Calculated properties

According to AM05, the (0 0 1) face of Ba₂ScO₄ in I4/mmm (d_slab = 13.2 Å) (remark: doubtful) has a workfunction of 3.57 eV.

At the HSE06+D3(BJ) level, Sn4PtS9Se in P3m1 shows a theoretical largest energy gap near the Fermi level of 1.524 eV and a theoretical electronic gap between occupied and empty levels of 1.524 eV.

At the vdW-DF-C09 level, Ti₃Sn₅O₁₆ in C2 (remark: doubtful: it includes the strain energy of another functional's geometry) shows a formation energy per atom of -2.36 eV atom⁻¹.

According to LDA, the (1 1 0) face of NiCuAl₂ in Fm-3m (d_slab = 10.3 Å) (remark: doubtful: it includes the strain energy of another functional's geometry) has a surface energy per unit area of 1.58 J/m^2.

At the r2SCAN level, a neutral Mg-on-Ti antisite (site 3 of 3) in MgTi5Ni6 in C2/m (24-atom cell) shows a maximum change in position of a host atom of 0.228 Å.

At the LDA level, Y2Au2Zn3 in C2/m shows a N(E) within ~0.4 eV of EF of 0.585 states/eV per atom.

According to PET-OMat-S (machine-learned potential), a silicon dopant on an arsenic site (site 1 of 2) in Ga₅N₂As₂Sb in R3m (on 1 of 8 sublattice sites) has a substitutional energy of 0.97 eV.

At the HISS level, the (11-20) face of CdZn₃Te₄ in R3m (d_slab = 4.4 Å) shows a theoretical band-gap energy of 3.37 eV.

According to PBEsol, the (1 0 0) face of Cd₅SeTe₄ in I-4m2 (d_slab = 6.8 Å) has a surface energy per unit area of 0.30 J/m^2.

At the SevenNet-0+D3(BJ) (machine-learned potential) level, K₃Ag₃SbAs in R3m shows a formation energy per atom of -0.33 eV atom⁻¹.

According to r2SCAN, a bismuth dopant on a ruthenium site in BaSrRu₂O₆ in I-42m (on 1 of 6 sublattice sites) has a unit-cell parameter a of 5.687 Å, a lattice parameter c of 8.183 Å, an average nearest-neighbor distance at the 6-coordinate dopant site of 2.246 Å and a relative variation of the volume per atom of 5.234 %.

According to r2SCAN, SnSiO4 in P63mc (remark: doubtful) has a hole effective mass (harmonic mean over directions) of 2.824 m_0.

According to MVS, neutral oxygen at an interstitial site in CaPt₃Si in I4mm (supercell size: 25 atoms) has a N(E) within ~0.4 eV of EF of 0.249 states/eV per atom.

At the SOGGA level, a sheet of CaTlI3 in P21/m (3 layers) shows an electron affinity (EA) of 2.75 eV.

According to HSE06, the (10-10) surface of HfZr2 in P6/mmm (17.1 Å film) has a workfunction of 3.18 eV.

At the MACE-MPA-0 (machine-learned potential) level, Al4Co4Ni4Cu3Ag in Immm shows a shear modulus (VRH average) of 65.64 GPa, an E_Hill of 173.3 GPa, a frequency of the highest optical mode at Γ in the computed cell of 299.0 cm-1, a ΔH_mix relative to AlCoNiCu (Pmmm) and AlCoNiAg (Pmmm) of 4.251 meV/atom, a VRH Poisson's ratio of 0.321 and a longitudinal sound speed in the polycrystalline material of 5.725 km s⁻¹.

At the r²SCAN+rVV10 level, the (1 0 0) face of orthorhombic CaGeO₃ perovskite (d_slab = 5.3 Å) shows an ionization potential of 5.50 eV.

According to HSE06, the (1 0 0) face of IrCu in C2/m (d_slab = 4.3 Å) has a workfunction of 4.88 eV.

At the r2SCAN level, Pb substituting for Sn in SnSi2Ge3 in Cc (1 in 6) shows a unit-cell parameter a of 7.021 Å, a cell length b of 12.19 Å, a lattice parameter c of 7.000 Å, an average nearest-neighbor distance at the 4-coordinate dopant site of 2.677 Å and a relative variation of the volume per atom of 0.453 %.

According to HSE06, Fe₅Co₄Pd in P4/m has a theoretical band-gap energy of 0.00 eV.

At the SevenNet-0 (machine-learned potential) level, an oxygen dopant on a carbon site (site 3 of 3) in TaNb₅C₆ in R32 (on 1 of 12 sublattice sites) shows a substitutional energy of -2.36 eV.

At the PBEsol level, Ta3AlB8 in P6/mmm shows a N(E) within ~0.4 eV of EF of 0.242 states/eV per atom.

At the r2SCAN level, a neutral Pd-on-Nb antisite in TiNbPdZn in P4mm (32-atom cell) (remark: doubtful: the average over energy may be far from the value at the Fermi level itself, and can even change the other way) shows a N(E) within ~0.4 eV of EF of 0.737 states/eV per atom.

At the HSE06 level, In substituting for Ta in D022 TaAl3 in I4/mmm (1 in 9) shows a substitutional energy of 3.77 eV.